Simulation summary

Compound  Space group  Method  Calculated smallest direct band-gap energy E_g,dir [eV]  Calculated E_g^SOC [eV]  Mass per unit volume [g cm⁻³]  Decomposition energy ΔE_d (compound minus competing phases) [meV atom⁻¹]
Sn₂BaO₃  C2/c  HSE06+D3  2.12  1.64  5.87  129